First-principles data

Calculations on gaseous Sn(tBu)2(OAc)2 (from the crystal with space group P21/c, 4 formula units per primitive cell) with rev-vdW-DF2 yield a lowest harmonic frequency ω$_{min}$ of 20 cm⁻¹.